DFT results

InGaZnO4 (IGZO) (P2/m), Ga vacancy, with its cations ordered, net spin 1 μB at charge 0 and 0 μB at charge -1 / HSE (remark: one charge is never the lowest (negative U); the same atoms are lower as another defect; such values missed their lab check) / relaxation energy in charge state 0, from the equilibrium geometry of charge state -1 1.37 eV / Huang–Rhys S of the final charge state 0 after a vertical transition at the geometry of charge state -1 48 / effective vibrational quantum ħΩ at charge 0 along the generalized coordinate Q between charge states 0 and -1 25 meV / relaxation energy in charge state -1, from the equilibrium geometry of charge state 0 1.55 eV / Huang–Rhys S of the final charge state -1 after a vertical transition at the geometry of charge state 0 56 / effective vibrational quantum ħΩ at charge -1 along the generalized coordinate Q between charge states 0 and -1 25 meV
4H-silicon carbide, Cl substituting for C next to a C vacancy, on the quasi-cubic site of C and the quasi-cubic site of C, net spin 0 μB at charge +3 and 1 μB at charge +2, in a metastable form at charge +3 / HSE (remark: such values missed their lab check) / relaxation energy in charge state +3, from the equilibrium geometry of charge state +2 0.58 eV / Huang–Rhys S of the final charge state +3 after a vertical transition at the geometry of charge state +2 15 / effective vibrational quantum ħΩ at charge +3 along the generalized coordinate Q between charge states +3 and +2 35 meV / relaxation energy in charge state +2, from the equilibrium geometry of charge state +3 0.63 eV / Huang–Rhys S of the final charge state +2 after a vertical transition at the geometry of charge state +3 14 / effective vibrational quantum ħΩ at charge +2 along the generalized coordinate Q between charge states +3 and +2 39 meV
baddeleyite-type hafnium oxide, Nb substituting for Hf, net spin 1 μB at charge 0 and 2 μB at charge -1 / HISS (remark: such values missed their lab check) / relaxation energy in charge state 0, from the equilibrium geometry of charge state -1 1.01 eV / Huang–Rhys S of the final charge state 0 after a vertical transition at the geometry of charge state -1 17 / effective vibrational quantum ħΩ at charge 0 along the generalized coordinate Q between charge states 0 and -1 55 meV / relaxation energy in charge state -1, from the equilibrium geometry of charge state 0 1.01 eV / Huang–Rhys S of the final charge state -1 after a vertical transition at the geometry of charge state 0 17 / effective vibrational quantum ħΩ at charge -1 along the generalized coordinate Q between charge states 0 and -1 53 meV
α-quartz silica (P3_221), Os substituting for Si, net spin 0 μB at charge 0 and 1 μB at charge -1, in a metastable form at charge -1 / r²SCAN (remark: the spin is unsure; a lower electronic state was found; such values missed their lab check) / relaxation energy in charge state 0, from the equilibrium geometry of charge state -1 1.90 eV / Huang–Rhys S of the final charge state 0 after a vertical transition at the geometry of charge state -1 81 / effective vibrational quantum ħΩ at charge 0 along the generalized coordinate Q between charge states 0 and -1 20 meV / relaxation energy in charge state -1, from the equilibrium geometry of charge state 0 1.59 eV / Huang–Rhys S of the final charge state -1 after a vertical transition at the geometry of charge state 0 52 / effective vibrational quantum ħΩ at charge -1 along the generalized coordinate Q between charge states 0 and -1 26 meV
wurtzite GaN (P63mc), In on Ga's site next to a vacancy of N, net spin 0 μB at charge +1 and 1 μB at charge 0 / HISS (remark: such values missed their lab check) / relaxation energy in charge state +1, from the equilibrium geometry of charge state 0 0.76 eV / Huang–Rhys S of the final charge state +1 after a vertical transition at the geometry of charge state 0 25 / effective vibrational quantum ħΩ at charge +1 along the generalized coordinate Q between charge states +1 and 0 27 meV / relaxation energy in charge state 0, from the equilibrium geometry of charge state +1 0.72 eV / Huang–Rhys S of the final charge state 0 after a vertical transition at the geometry of charge state +1 22 / effective vibrational quantum ħΩ at charge 0 along the generalized coordinate Q between charge states +1 and 0 28 meV
c-silicon, In-vacancy complex, net spin 1 μB at charge 0 and 2 μB at charge -1 / HISS (remark: it has rearranged away from the named sites; the spin is unsure; such values missed their lab check) / relaxation energy in charge state 0, from the equilibrium geometry of charge state -1 0.05 eV / Huang–Rhys S of the final charge state 0 after a vertical transition at the geometry of charge state -1 5.6 / effective vibrational quantum ħΩ at charge 0 along the generalized coordinate Q between charge states 0 and -1 9 meV / relaxation energy in charge state -1, from the equilibrium geometry of charge state 0 0.05 eV / Huang–Rhys S of the final charge state -1 after a vertical transition at the geometry of charge state 0 4.4 / effective vibrational quantum ħΩ at charge -1 along the generalized coordinate Q between charge states 0 and -1 11 meV
β-Si3N4 (P63/m), Y on Si's site, net spin 1 μB at charge -2 and 0 μB at charge -3, in a metastable form at charge -2 / r²SCAN (remark: one charge is never the lowest (negative U); such values missed their lab check) / relaxation energy in charge state -2, from the equilibrium geometry of charge state -3 1.93 eV / Huang–Rhys S of the final charge state -2 after a vertical transition at the geometry of charge state -3 43 / effective vibrational quantum ħΩ at charge -2 along the generalized coordinate Q between charge states -2 and -3 41 meV / relaxation energy in charge state -3, from the equilibrium geometry of charge state -2 1.57 eV / Huang–Rhys S of the final charge state -3 after a vertical transition at the geometry of charge state -2 38 / effective vibrational quantum ħΩ at charge -3 along the generalized coordinate Q between charge states -2 and -3 38 meV
w-aluminum nitride, Ge substituting for N, net spin 0 μB at charge +5 and 1 μB at charge +4 / HSE (remark: one charge is never the lowest (negative U); an unsure charge correction; such values missed their lab check) / relaxation energy in charge state +5, from the equilibrium geometry of charge state +4 1.85 eV / relaxation energy in charge state +4, from the equilibrium geometry of charge state +5 1.41 eV